First-principles data

Formula; Case; Functional; Remark; ΔE_seg from a substitutional site in bulk NiSi2 (negative = attractive) [eV]
Mn at a Si site of the [001] Σ5 (210) symmetric tilt grain boundary in C1 (CaF2-type) NiSi2; solute on the Si site 1.9 Å away from the interface plane, boundary area of 1.30 nm² per solute atom; r²SCAN; not checked against measurements; 0.03